| crystal | space group | system | functional | remark | γ_surf [J/m^2] |
|---|---|---|---|---|---|
| magnesium platinum oxide (Mg2Pt3O8) | R-3m, No. 166 | (0001) slab, 9.7 Å thin film | DFT (PBE) | doubtful: it includes the strain energy of another functional's geometry | 0.69 |